Q: What does r2SCAN+U give for cobalt aluminum tungsten oxide (CoAlW2O8) in P-1, no. 2?
A: The electron mass (at 15° from the normal to the ac plane) is 5.0 m_e and the electron mass (at 16° from a) is 19 m_e.

Task: estimate the r²SCAN result for recoil-free γ-ray resonance absorption by antimony-121 in magnesium zirconium antimonide (MgZr6Sb2) in P-62m, no. 189.
Answer: isomer shift against InSb (Sb) 2.13 mm/s, quadrupole coupling (Sb) -2.24 mm/s, field gradient Vzz (Sb) 5.11 ×10²¹ V/m² and field gradient's asymmetry (Sb) 0.00

Task: estimate the r²SCAN result for BiSb3O9 in P21/m.
Answer: mean Bader basin volume (Bi) 16.7 Å³, mean Bader basin volume (Sb) 9.1 Å³ and mean Bader basin volume (O) 13.5 Å³

Q: What does r2SCAN+rVV10 give for K9O2Br3F in P-3m1?
A: The mean Bader charge (K) is 0.77 e, the mean Bader charge (O) is -1.53 e, the mean Bader charge (Br) is -0.99 e and the mean Bader charge (F) is -0.91 e.

Q: What does r2SCAN+U give for iron vanadium oxide (Fe2V3O8) in Cmc2_1, no. 36?
A: The mean Bader basin volume (Fe) is 8.6 Å³, the mean Bader basin volume (V) is 7.4 Å³ and the mean Bader basin volume (O) is 12.3 Å³.

Q: What does r²SCAN give for V3Cr7 in C2/m?
A: The magnetisation is 0.17 T and the spin polarisation at Fermi level is -63 %.

Q: What does r2SCAN+rVV10 give for RuC4O4F6 in P-1, no. 2?
A: The elastic constant (C24) is 7.3 GPa, the elastic constant (C25) is 2.1 GPa, the elastic constant (C26) is 5.1 GPa, the elastic constant (C34) is -4.6 GPa, the elastic constant (C35) is -2.8 GPa and the elastic constant (C36) is 2.5 GPa.

Q: What does r2SCAN shifted to the HSE06 gap give for potassium titanium oxide (K4TiO4) in P-1, no. 2?
A: The refractive index at 589 nm (at 32° from c) is 1.69, the refractive index at 589 nm (at 7° from b) is 1.70 and the refractive index at 589 nm (at 27° from a) is 1.71.

Task: estimate the r2SCAN+rVV10 result for Cs2MnSiSe4 in Fddd, no. 70.
Answer: theoretical least direct gap 2.43 eV

Task: estimate the r²SCAN result for Sc2Pt9Ge in P4/mmm.
Answer: energy of formation -0.83 eV per atom

Task: estimate the r2SCAN+rVV10 shifted to the HSE06 gap result for C30H24N4O2 in P1, no. 1.
Answer: refractive index at long wavelengths 1.87, electronic permittivity 3.51, refractive index at 589 nm 1.98, birefringence at long wavelengths 0.443, birefringence at 589 nm 0.614 and Abbe number 8.2

Q: What does r²SCAN give for LaNi2Ir intermetallic in R3m, no. 160?
A: The energy of formation is -0.38 eV per atom.

Q: What does r2SCAN+U give for Ba2Tb2Co4O11 in P2?
A: The unscreened plasma energy of free electrons is 1.89 eV, the least unscreened plasma energy over polarisations is 0.23 eV, the lowest plasmon is 21.95 eV, the sunlight absorbed by an opaque piece is 75 %, the daylight through a 10 nm film is 65 % and the width of hyperbolic range is 0.49 eV.

Q: What does r²SCAN give for Fe2NiPd intermetallic in I4/mmm, no. 139?
A: The nearest neighbours (Fe–Fe) is 2.60 Å and the nearest neighbours (Ni–Pd) is 2.60 Å.

Task: estimate the r2SCAN+rVV10 result for Be2(BO3)(OH)·H2O in P1.
Answer: elastic constant (C44) 23.9 GPa, elastic constant (C55) 26.9 GPa, elastic constant (C66) 101 GPa, elastic constant (C14) 17.9 GPa, elastic constant (C15) -4.4 GPa and elastic constant (C16) -1.4 GPa

Q: What does r²SCAN give for Sc2Ni4Zn3 intermetallic in Cmce, no. 64?
A: The energy of formation is -0.37 eV per atom.